Relaxed structures from a DFT study of the gas-phase protolysis Ta(CH3O)2(OH)3 + H2O → Ta(CH3O)(OH)4 + CH3OH

They can include metastable forms and fragments. Learned potentials proposed many of the starting structures.

A free molecule (2 C, 9 H, 5 O and 1 Ta atoms, singlet), relaxed in ωB97X-D3(BJ):
17
pbc="F F F"
Ta -0.088 0.177 0.461
C 2.912 -0.971 0.778
H 3.037 -1.812 1.48
H 3.059 -1.353 -0.25
H 3.694 -0.219 0.981
O 1.648 -0.404 0.922
C -2.576 0.635 -1.421
H -2.024 0.145 -2.24
H -3.511 0.079 -1.233
H -2.84 1.662 -1.729
O -1.788 0.664 -0.262
O 0.316 2.005 0.914
H -0.35 2.68 0.749
O -0.903 -0.903 1.83
H -1.864 -0.932 1.886
O 0.217 -0.518 -1.335
H 1.061 -0.935 -1.533

A free molecule (1 C, 7 H, 5 O and 1 Ta atoms, singlet), relaxed in ωB97X-D3(BJ):
14
pbc="F F F"
Ta -0.408 0.386 0.531
C 1.687 -0.753 -1.667
H 1.8 -0.136 -2.573
H 2.687 -0.978 -1.261
H 1.202 -1.705 -1.95
O 0.925 -0.075 -0.715
O -1.346 -1.266 0.09
H -0.964 -1.848 -0.575
O -0.817 2.043 -0.349
H -1.561 2.562 -0.024
O -1.897 0.627 1.754
H -2.639 0.03 1.879
O 0.839 0.487 1.987
H 0.491 0.627 2.875

The reactants' complex (2 C, 11 H, 6 O and 1 Ta atoms, singlet), relaxed in ωB97X-D3(BJ):
20
pbc="F F F"
Ta -0.077 -0.521 0.597
C 1.248 2.226 1.236
H 1.371 2.814 0.309
H 0.33 2.554 1.757
H 2.115 2.426 1.887
O 1.177 0.859 0.944
C 0.803 -1.534 -2.264
H 1.139 -0.626 -2.793
H 1.482 -2.365 -2.518
H -0.211 -1.789 -2.626
O 0.799 -1.324 -0.883
O -1.341 0.593 1.619
H -2.253 0.283 1.599
O 0.359 -1.841 1.9
H 0.217 -1.734 2.845
O -1.823 -1.22 -0.133
H -1.77 -2.075 -0.575
O -0.819 1.025 -1.099
H -1.614 0.474 -1.232
H -1.131 1.776 -0.572
